* cubic Ti6SiAs (space group #200): PBEsol (remark: doubtful) electrical resistivity at 300 K 95.4 μΩ-cm
* tetragonal Zn2RhY3 (space group #123): HSE06 E_f -0.61 eV/atom
* monoclinic Nb2Ba2O7 (space group #12), uniaxially strained by +1.5% along [010]: evGW0@r2SCAN computed Eg^dir 5.989 eV
* H4NI (space group P4/nmm): rVV10 atomic volume 13.5 Å3/atom